First-principles data

hexagonal NTa (P-6m2, No. 187), WC structure, (11-20) biaxial tension, equal in-plane strains, zero out-of-plane normal stress by DFT-r2SCAN → ε_⊥ at biaxial strain ε_∥ = 12% -4.2 %, ε_⊥ at biaxial strain ε_∥ = 14% -4.8 %, ε_⊥ at biaxial strain ε_∥ = 16% -5.9 %
hexagonal GaN (P6_3mc, No. 186), wurtzite-type, shear along [1-100] on (0001) superimposed on a constant 8 GPa hydrostatic pressure, other stresses relaxed, stress and strain excluding the hydrostatic preload by DFT-r2SCAN → strain along the plane normal under 21% shear 0.5 %, strain along the plane normal under 24.5% shear 0.5 %, strain along the plane normal under 28% shear 0.6 %, strain along the plane normal under 31.5% shear 0.6 %, strain along the plane normal under 35% shear 0.6 %
C (Fd-3m), in biaxial tension in (100), equal strains in the plane, free along its normal by DFT-r2SCAN → ε_⊥ at biaxial strain ε_∥ = 0.8% -0.2 %, ε_⊥ at biaxial strain ε_∥ = 2% -0.4 %, ε_⊥ at biaxial strain ε_∥ = 4% -0.8 %, ε_⊥ at biaxial strain ε_∥ = 6% -1.2 %, ε_⊥ at biaxial strain ε_∥ = 8% -1.6 %, ε_⊥ at biaxial strain ε_∥ = 10% -2.0 %
hexagonal Ru (P6_3/mmc, No. 194), pure shear stress on the (11-22) plane in the [11-2-3] direction by DFT-r2SCAN → strain along the plane normal under 19.2% shear 4.3 %, strain along the plane normal under 21% shear 5.2 %
hexagonal CSi (P6_3mc, No. 186), polytype 4H, shear plane (10-11), shear direction [-12-10], other σ_ij = 0 by DFT-r2SCAN → strain along the plane normal under 1.4% shear 0.0 %, strain along the plane normal under 3.5% shear 0.1 %, strain along the plane normal under 7% shear 0.3 %, strain along the plane normal under 10.5% shear 0.6 %, strain along the plane normal under 14% shear 1.1 %, strain along the plane normal under 17.5% shear 1.7 %
cubic Nb (Im-3m, No. 229), pure shear stress on the (001) plane in the [100] direction by DFT-r2SCAN (remark: the structure may change to another form before the highest stress) → strain along the plane normal under 4.4% shear -0.1 %, strain along the plane normal under 5.2% shear -0.2 %, strain along the plane normal under 6.1% shear -0.3 %, strain along the plane normal under 7% shear -0.3 %, strain along the plane normal under 10.5% shear -0.3 %, strain along the plane normal under 14% shear -0.2 %
AlN (P6_3mc, No. 186), periodically ordered alloy containing 1 Ge_Al per 8 Al lattice sites, B4 parent lattice, cell formula Al7GeN8, cell symmetry P3m1, total charge 0, shear plane (10-10), shear direction [-12-10], all other stresses zero by DFT-r2SCAN (remark: run without spin, though a magnetic state lies lower at the highest stress) → strain along the plane normal under 17.5% shear 2.5 %, strain along the plane normal under 21% shear 3.1 %, strain along the plane normal under 24.5% shear 3.8 %, strain along the plane normal under 28% shear 4.3 %
orthorhombic Si2Ti (Fddd, No. 70), C54-type structure, setting with b < a < c, sheared along [100] on the (001) plane, remaining stresses relaxed to zero by DFT-r2SCAN → strain along the plane normal under 21% shear 1.7 %, strain along the plane normal under 24.5% shear 2.7 %, strain along the plane normal under 26.2% shear 3.2 %, strain along the plane normal under 28% shear 3.7 %
Si (Fd-3m, No. 227), periodically ordered alloy containing 1 In_Si per 16 Si lattice sites, charge-neutral Si15In cell with F-43m symmetry, sheared on the (111) plane in the [11-2] direction, remaining stresses relaxed to zero by DFT-r2SCAN → strain along the plane normal under 42% shear -1.9 %
cubic AlNi (Pm-3m, No. 221), pure shear stress on the (123) plane in the [-1-11] direction by DFT-r2SCAN → strain along the plane normal under 1.4% shear 0.3 %, strain along the plane normal under 3.5% shear 0.7 %, strain along the plane normal under 7% shear 1.5 %, strain along the plane normal under 10.5% shear 2.3 %, strain along the plane normal under 14% shear 3.1 %, strain along the plane normal under 17.5% shear 3.9 %
Mo (Im-3m), in shear on (112) along [11-1], other stresses relaxed by DFT-r2SCAN → strain along the plane normal under 1.4% shear 0.2 %, strain along the plane normal under 3.5% shear 0.5 %, strain along the plane normal under 7% shear 1.3 %, strain along the plane normal under 10.5% shear 2.3 %, strain along the plane normal under 14% shear 3.3 %, strain along the plane normal under 17.5% shear 4.3 %
cubic Ir (Fm-3m, No. 225), (110) biaxial tension, equal in-plane strains, zero out-of-plane normal stress by DFT-r2SCAN → ε_⊥ at biaxial strain ε_∥ = 0.8% -0.4 %, ε_⊥ at biaxial strain ε_∥ = 2% -1.0 %, ε_⊥ at biaxial strain ε_∥ = 4% -1.9 %, ε_⊥ at biaxial strain ε_∥ = 6% -2.7 %
hexagonal OZn (P6_3mc, No. 186), wurtzite phase, under pure shear stress on the (11-22) plane in the [11-2-3] direction by DFT-r2SCAN → strain along the plane normal under 17.5% shear 0.9 %, strain along the plane normal under 18.4% shear 0.8 %, strain along the plane normal under 19.2% shear 0.6 %, strain along the plane normal under 21% shear -1.1 %
AsGa (F-43m, No. 216), periodically ordered alloy containing 1 C_Ga per 8 Ga lattice sites, charge-neutral Ga7CAs8 cell with F-43m symmetry, sheared on the (111) plane in the [11-2] direction, remaining stresses relaxed to zero by DFT-r2SCAN → strain along the plane normal under 21% shear 0.3 %, strain along the plane normal under 24.5% shear 0.1 %, strain along the plane normal under 28% shear -0.1 %, strain along the plane normal under 31.5% shear -0.4 %, strain along the plane normal under 35% shear -0.9 %
tetragonal MoSi2 (I4/mmm, No. 139), C11b-type, under equal biaxial tensile strains in (110), zero stress normal to the plane by DFT-r2SCAN (remark: past the first instability in r2SCAN) → ε_⊥ at biaxial strain ε_∥ = 10% -2.9 %, ε_⊥ at biaxial strain ε_∥ = 12% -3.5 %, ε_⊥ at biaxial strain ε_∥ = 14% -4.2 %, ε_⊥ at biaxial strain ε_∥ = 16% -5.0 %, ε_⊥ at biaxial strain ε_∥ = 18% -6.1 %
ZrO2 (P42/nmc), tetragonal structure, in shear on (010) along [001], other stresses relaxed by DFT-r2SCAN → strain along the plane normal under 1.4% shear 0.0 %, strain along the plane normal under 2.4% shear 0.1 %, strain along the plane normal under 3% shear 0.2 %, strain along the plane normal under 3.5% shear 0.2 %, strain along the plane normal under 4.4% shear 0.4 %, strain along the plane normal under 5.2% shear 0.5 %